Simulation summary

r2SCAN+rVV10 gives butanethiol adsorbed on bare NiAl(110) surface (0.92 nm² periodic slab model) a shortest sulfur–nickel distance, from the molecule to the surface of 2.24 Å and a Bader charge of the adsorbate of 0.02 e.